Compound, Case, Method, Remark, "Cu 2p3/2 BE (vs. EF, one-point calibration to experiment) [eV]", Cu 2p3/2 binding energy shift relative to the substrate peak [eV], Initial-state contribution to the substrate-referenced copper 2p3/2 binding-energy shift [eV], ΔBE_final(Cu 2p3/2) vs. substrate peak [eV]
Cu(111) (clean surface), "surface Cu atom (bonded to 9 Cu, and to N of the adsorbate; 0.2 Å above the adsorbate-free surface's top heavy atom) beside intact adsorbed tBuNH2, adsorbed at an areal density of 1.14/nm²", r2SCAN ΔSCF on r2SCAN+rVV10 geometries, "its lab check passed, but had no case like this", 932.51, -0.30, -0.22, -0.08